DFT results

| formula | symmetry | case | theory | result |
|---|---|---|---|---|
| GeO₈Si₃ | P2/m | - | SevenNet-l3i5+D3(BJ) (machine-learned potential) | atomic volume 8.3 Å3/atom |
| laurionite-type BrHOPb (100) | - | 10.9 Å slab | LAK | CBM depth below vacuum 3.45 eV |
| LaTe3 | Cmcm | - | LDA (VWN) | density of states within about 0.2 eV of the Fermi energy 0.250 states/eV per atom |
| Al₂CuNi | P4/mmm | Cd substituting for Cu, 1 of 8 replaced | DFT-PBE | density of states within about 0.4 eV of the Fermi energy 0.228 states/eV per atom |
| AgTi₂ | I4/mmm | - | DFT-r2SCAN | density of states within about 0.4 eV of the Fermi energy 0.678 states/eV per atom |
| Zn2SeS | Pmn21 | (100) surface, 5.8 Å film | DFT-PBEsol | VBM depth below vacuum 6.06 eV |
| Zn2Te3O8 | C2/c | (001) surface, 5.8 Å film | DFT-PBE | CBM depth below vacuum 2.51 eV |
| orthorhombic B₄Fe | - | C substituting for B (7-fold site), 6.25% C-doped | DFT-r2SCAN | a 4.580 angstrom; unit-cell edge length b 5.239 angstrom; lattice parameter c 2.951 angstrom; ⟨d⟩ from the doped site to its 7 NNs 1.892 angstrom; relative change in volume per atom -0.514 % |
| TaW | Cmmm | - | DFT-PBEsol | atomic volume 16.5 Å3/atom |
| Hg3Se2Te | Imm2 | (010) surface, 6.8 Å film | PBE+D3(BJ) | theoretical band gap 0.57 eV |
| Ag₃Ni₂ | - | (100)-oriented film, roughly 8 Å in thickness, outermost Ag sites occupied by Mg | DFT-r2SCAN | WF 3.71 eV |
| LiSc | P4/mmm | - | r2SCAN+rVV10 | theoretical band gap 0.00 eV |